DFT results

H-free a-SiO_xC_y with 9 at.% C (cell composition Si42C10O64), reaction Si-O + CH3OH → Si-OCH3 + H-O of one molecule with one Si-O bond, one bond selected for low ETS, r = 1.67 Å, CN(attacked Si) = 4 O, CN(leaving O) = 2 Si, θ(Si–O–Si) = 133°
functional: transition-state theory on r2SCAN+rVV10
remark: not checked against measurements; the glass is a bond-switching model; other bonds change too; includes the molecule's move from another atom, where it may react more easily; no tunnelling or back reaction
log10 prefactor (s⁻¹, incl. ZPE term, 25 °C): 14.5
log10 rate coefficient (s⁻¹, molecule already at the bond, 400 °C): 9.7
log10 prefactor (s⁻¹, incl. ZPE term, 400 °C): 13.6
log10 rate coefficient (s⁻¹, molecule already at the bond, 900 °C): 11.1
log10 prefactor (s⁻¹, incl. ZPE term, 900 °C): 13.3

organosilicate glass (SiCOH) with one methyl group to each Si (modelled as Si22C22O33H66), reaction Si-O + H2S → Si-SH + H-O of one molecule with one Si-O bond, at one 1.61 Å bond picked as typical, with the attacked Si bonded to 3 O and 1 C, and the leaving O to 2 Si at an angle of 149° to the bond
functional: transition-state theory on r2SCAN+rVV10
remark: not checked against measurements; the glass is a bond-switching model; rough, as the saddle's unstable mode wasn't resolved; a higher saddle may lie on the way; no tunnelling or back reaction
log10 prefactor (s⁻¹, incl. ZPE term, 900 °C): 10.2

a-SiO_x with x = 1.5 (simulation cell: Si44O66), reaction Si-Si + H2 → Si-H + H-Si of one molecule with one Si-Si bond, at one 2.41 Å bond picked as typical, with the attacked Si bonded to 4 Si, and the leaving Si to 2 O and 2 Si at angles of 102°, 110° and 118° to the bond
functional: transition-state theory on r2SCAN+rVV10
remark: not checked against measurements; the glass is a bond-switching model; other bonds change too; no tunnelling or back reaction
log10 prefactor (s⁻¹, incl. ZPE term, 25 °C): 9.9
log10 rate coefficient (s⁻¹, molecule already at the bond, 400 °C): -7.8
log10(r/s⁻¹) for the per-bond rate r at 400 °C and an equilibrium gas pressure of 1 bar: -10.1
log10 prefactor (s⁻¹, incl. ZPE term, 400 °C): 9.6
log10 rate coefficient (s⁻¹, molecule already at the bond, 900 °C): -0.6
log10(r/s⁻¹) for the per-bond rate r at 900 °C and an equilibrium gas pressure of 1 bar: -3.0

amorphous GeSe, reaction Ge-Se + HCl → Ge-Cl + H-Se of one molecule with one Ge-Se bond, at one 2.43 Å bond picked as typical, with the attacked Ge bonded to 2 Se and 1 Ge, and the leaving Se to 2 Ge at an angle of 104° to the bond
functional: transition-state theory on r2SCAN+rVV10
remark: not checked against measurements; a learned potential made the glass; the attacked bond doesn't fully break; no tunnelling or back reaction
log10 prefactor (s⁻¹, incl. ZPE term, 25 °C): 13.9
log10 rate coefficient (s⁻¹, molecule already at the bond, 400 °C): 8.5
log10(r/s⁻¹) for the per-bond rate r at 400 °C and an equilibrium gas pressure of 1 bar: -1.2
log10 prefactor (s⁻¹, incl. ZPE term, 400 °C): 13.3
log10 rate coefficient (s⁻¹, molecule already at the bond, 900 °C): 10.4
log10(r/s⁻¹) for the per-bond rate r at 900 °C and an equilibrium gas pressure of 1 bar: 1.8

a-SiOCN (11 at.% H, Si40O40N18C10H14 supercell), reaction Si-C + HCl → Si-Cl + H-C of one molecule with one Si-C bond, 1.98 Å bond selected for a low-energy activated complex, first shell of 3 O and 1 C for the attacked Si, 2 H and 2 Si for the leaving C, Si–C–neighbor angles 101°, 102°, 140°
functional: transition-state theory on r2SCAN+rVV10
remark: not checked against measurements; the glass is a bond-switching model; a higher saddle may lie on the way; no tunnelling or back reaction
log10 prefactor (s⁻¹, incl. ZPE term, 25 °C): 11.3
log10 rate coefficient (s⁻¹, molecule already at the bond, 400 °C): 7.9
log10 prefactor (s⁻¹, incl. ZPE term, 400 °C): 12.0
log10 rate coefficient (s⁻¹, molecule already at the bond, 900 °C): 9.8
log10 prefactor (s⁻¹, incl. ZPE term, 900 °C): 12.2

hydrogenated amorphous silicon carbide (a-SiC:H, 42 at.% H, Si40C44H60 cell), reaction Si-H + H2S → Si-SH + H2 of one molecule with one Si-H bond, for one typical 1.48 Å Si–H bond, with the attacked Si bonded to 1 H, 1 C and 2 Si, and the leaving H to 1 Si
functional: transition-state theory on r2SCAN+rVV10
remark: not checked against measurements; the glass is a bond-switching model; no tunnelling or back reaction
log10 prefactor (s⁻¹, incl. ZPE term, 25 °C): 13.5
log10 rate coefficient (s⁻¹, molecule already at the bond, 400 °C): -4.8
log10(r/s⁻¹) for the per-bond rate r at 400 °C and an equilibrium gas pressure of 1 bar: -13.5
log10 prefactor (s⁻¹, incl. ZPE term, 400 °C): 13.2
log10 rate coefficient (s⁻¹, molecule already at the bond, 900 °C): 2.9
log10(r/s⁻¹) for the per-bond rate r at 900 °C and an equilibrium gas pressure of 1 bar: -5.1

a-SiO_x with x = 1.75 (simulation cell: Si40O70), reaction Si-Si + NH3 → Si-NH2 + H-Si of one molecule with one Si-Si bond, at one representative 2.35 Å bond, attacked Si coordinated to 3 O and 1 Si, leaving Si coordinated to 3 O and 1 Si at 102°, 103° and 132° to that bond
functional: transition-state theory on r2SCAN+rVV10
remark: not checked against measurements; the glass is a bond-switching model; other bonds change too; no tunnelling or back reaction
log10 prefactor (s⁻¹, incl. ZPE term, 900 °C): 12.4

As2Se3 in the amorphous state, reaction Se-Se + HCl → Se-Cl + H-Se of one molecule with one Se-Se bond, at one 2.35 Å bond picked for a low transition state and for a low product, with the attacked Se bonded to 1 Se and 1 As, and the leaving Se to 1 Se and 1 As at an angle of 92° to the bond
functional: transition-state theory on r2SCAN+rVV10
remark: not checked against measurements; a learned potential made the glass; the highest of 2 saddles; no tunnelling or back reaction
log10 prefactor (s⁻¹, incl. ZPE term, 900 °C): 12.1

porous organosilicate glass (SiCOH) with two methyl groups to three Si (modelled as Si27C18O45H54), reaction Si-O + CH3OH → Si-OCH3 + H-O of one molecule with one Si-O bond, at one 1.63 Å bond picked for a low product, with the attacked Si bonded to 3 O and 1 C, and the leaving O to 2 Si at an angle of 138° to the bond
functional: transition-state theory on r2SCAN+rVV10
remark: not checked against measurements; the glass is a bond-switching model; the highest of 2 saddles; a higher saddle may lie on the way; no tunnelling or back reaction
log10 prefactor (s⁻¹, incl. ZPE term, 900 °C): 11.4

WO3 in the amorphous state, reaction W-O + H2S → W-SH + H-O of one molecule with one W-O bond, at one 1.7 Å bond picked for a low product, with the attacked W bonded to 4 O, and the leaving O to 1 W
functional: transition-state theory on r2SCAN+rVV10
remark: not checked against measurements; a learned potential made the glass; other bonds change too; its cells are open ones, with large voids; the attacked bond doesn't fully break; no tunnelling or back reaction
log10 prefactor (s⁻¹, incl. ZPE term, 25 °C): 13.8
log10 prefactor (s⁻¹, incl. ZPE term, 400 °C): 12.9
log10 prefactor (s⁻¹, incl. ZPE term, 900 °C): 12.7

amorphous Zr2Al2O7, reaction Zr-O + NH3 → Zr-NH2 + H-O of one molecule with one Zr-O bond, at one 2.17 Å bond picked for a low transition state, with the attacked Zr bonded to 7 O, and the leaving O to 1 Al and 2 Zr at angles of 99° and 138° to the bond
functional: transition-state theory on r2SCAN+rVV10
remark: not checked against measurements; a learned potential made the glass; rough, as the saddle's unstable mode wasn't resolved; the attacked bond doesn't fully break; no tunnelling or back reaction
log10 prefactor (s⁻¹, incl. ZPE term, 25 °C): 15.1
log10 prefactor (s⁻¹, incl. ZPE term, 400 °C): 13.9
log10 prefactor (s⁻¹, incl. ZPE term, 900 °C): 13.6

phosphosilicate glass with one P to eight Si (modelled as Si32P4O74), reaction P=O + HCl → P(Cl)-OH of one molecule with one P=O bond, at one 1.45 Å bond picked for a low transition state, with the attacked P bonded to 4 O, and the double bond's O to 1 P
functional: transition-state theory on r2SCAN+rVV10
remark: not checked against measurements; the glass is a bond-switching model; the highest of 2 saddles; no tunnelling or back reaction
log10 prefactor (s⁻¹, incl. ZPE term, 25 °C): 11.2
log10 rate coefficient (s⁻¹, molecule already at the bond, 400 °C): 3.4
log10(r/s⁻¹) for the per-bond rate r at 400 °C and an equilibrium gas pressure of 1 bar: -1.5
log10 prefactor (s⁻¹, incl. ZPE term, 400 °C): 11.7
log10 rate coefficient (s⁻¹, molecule already at the bond, 900 °C): 7.1
log10(r/s⁻¹) for the per-bond rate r at 900 °C and an equilibrium gas pressure of 1 bar: 1.2

GeO2 in the amorphous state, reaction Ge-O + HCl → Ge-Cl + H-O of one molecule with one Ge-O bond, attack at the Ge of one GeO4 unit, 1.74 Å bond taken as typical, leaving O shared by 2 Ge with a bridging angle of 126°
functional: transition-state theory on r2SCAN+rVV10
remark: not checked against measurements; a learned potential made the glass; the highest of 2 saddles; rough, as the saddle's unstable mode wasn't resolved; the attacked bond doesn't fully break; no tunnelling or back reaction
log10 prefactor (s⁻¹, incl. ZPE term, 25 °C): 11.1
log10 rate coefficient (s⁻¹, molecule already at the bond, 400 °C): 5.4
log10(r/s⁻¹) for the per-bond rate r at 400 °C and an equilibrium gas pressure of 1 bar: -0.5
log10 prefactor (s⁻¹, incl. ZPE term, 400 °C): 11.6
log10 rate coefficient (s⁻¹, molecule already at the bond, 900 °C): 8.2
log10(r/s⁻¹) for the per-bond rate r at 900 °C and an equilibrium gas pressure of 1 bar: 1.9

Si52N56H16 model of Si-rich a-SiN:H with 13% hydrogen content, reaction Si-H + HBr → Si-Br + H2 of one molecule with one Si-H bond, for one typical 1.48 Å Si–H bond, with the attacked Si bonded to 1 H, 2 N and 1 Si, and the leaving H to 1 Si
functional: transition-state theory on r2SCAN+rVV10
remark: not checked against measurements; the glass is a bond-switching model; other bonds change too; the highest of 3 saddles; the molecule is no longer intact at the start; rough, as the saddle's unstable mode wasn't resolved; a higher saddle may lie on the way; no tunnelling or back reaction
log10 prefactor (s⁻¹, incl. ZPE term, 25 °C): 13.5
log10 rate coefficient (s⁻¹, molecule already at the bond, 400 °C): -1.3
log10 prefactor (s⁻¹, incl. ZPE term, 400 °C): 13.2
log10 rate coefficient (s⁻¹, molecule already at the bond, 900 °C): 4.9
log10 prefactor (s⁻¹, incl. ZPE term, 900 °C): 13.3

hydrogenated amorphous silicon, with 10% H (modelled as H12Si108), reaction Si-Si + HCl → Si-Cl + H-Si of one molecule with one Si-Si bond, at one 2.29 Å bond picked as typical, with the attacked Si bonded to 1 H and 3 Si, and the leaving Si to 4 Si at angles of 103°, 113° and 123° to the bond
functional: transition-state theory on r2SCAN+rVV10
remark: not checked against measurements; a learned potential made the glass; the attacked bond doesn't fully break; no tunnelling or back reaction
log10 prefactor (s⁻¹, incl. ZPE term, 25 °C): 14.1
log10 rate coefficient (s⁻¹, molecule already at the bond, 400 °C): 12.0
log10 prefactor (s⁻¹, incl. ZPE term, 400 °C): 13.4
log10 rate coefficient (s⁻¹, molecule already at the bond, 900 °C): 12.4
log10 prefactor (s⁻¹, incl. ZPE term, 900 °C): 13.2

Y2Si2O7 in the amorphous state, reaction Si-O + NH3 → Si-NH2 + H-O of one molecule with one Si-O bond, for a representative 1.64 Å bond between the Si under attack (bound to 4 O) and the leaving-group O (bound to 2 Si and 1 Y, at 101° and 121° to the bond)
functional: transition-state theory on r2SCAN+rVV10
remark: not checked against measurements; a learned potential made the glass; other bonds change too; the highest of 2 saddles; rough, as the saddle's unstable mode wasn't resolved; no tunnelling or back reaction
log10 prefactor (s⁻¹, incl. ZPE term, 25 °C): 13.3
log10 prefactor (s⁻¹, incl. ZPE term, 400 °C): 13.1
log10 prefactor (s⁻¹, incl. ZPE term, 900 °C): 13.1

ZnSnO3 in the amorphous state, reaction Zn-O + H2O → Zn-OH + H-O of one molecule with one Zn-O bond, for cleavage of one typical 2.06 Å bond between the Zn under attack (bound to 4 O) and the departing O (bound to 3 Zn and 1 Sn, at 86°, 109° and 118° to that bond)
functional: transition-state theory on r2SCAN+rVV10
remark: not checked against measurements; a learned potential made the glass; other bonds change too; includes the molecule's move from another atom, where it may react more easily; no tunnelling or back reaction
log10 prefactor (s⁻¹, incl. ZPE term, 25 °C): 12.7
log10 prefactor (s⁻¹, incl. ZPE term, 400 °C): 13.0
log10 prefactor (s⁻¹, incl. ZPE term, 900 °C): 13.1

CaMgSi2O6 in the amorphous state, reaction Ca-O + H2 → Ca-H + H-O of one molecule with one Ca-O bond, at one 2.45 Å bond picked for a low product, with the attacked Ca bonded to 5 O, and the leaving O to 1 Si, 1 Mg and 1 Ca at angles of 98° and 137° to the bond
functional: transition-state theory on r2SCAN+rVV10
remark: not checked against measurements; a learned potential made the glass; other bonds change too; includes the molecule's move from another atom, where it may react more easily; no tunnelling or back reaction
log10 prefactor (s⁻¹, incl. ZPE term, 25 °C): 12.0
log10 prefactor (s⁻¹, incl. ZPE term, 400 °C): 12.1
log10 prefactor (s⁻¹, incl. ZPE term, 900 °C): 12.0